Computed values

Within DD-PBE0 on HSE06 geometries, the zinc vacancy (V_Zn) in ZnO (charge -1, spin 1/2, about Cs symmetry, nucleus: Zn with 4 O at 1.96 to 1.98 Å, 4.82 Å from the atom with the most spin, mean of 2 alike) (remark: the isotropic part lacks core polarization) is found to have an isotropic ⁶⁷Zn hyperfine coupling a of -1.74 MHz and an axial ⁶⁷Zn hyperfine coupling b (A∥ = a + 2b) of 0.32 MHz.